At the r2SCAN+rVV10 level, a surface Ti atom (bonded to 5 O, and to Cl of the adsorbate; 1.3 Å below the adsorbate-free surface's top heavy atom; one of 3 alike) beside the adsorbed product of the step TiCl4 → TiCl3* + Cl* on bare rutile TiO2(110) (coverage 0.87 per nm²) (remark: the product may have lower forms) shows a shortest bond length Ti-O of 1.88 Å, a longest bond length Ti-O of 1.98 Å and a bond length Ti-Cl (to the adsorbate) of 2.52 Å.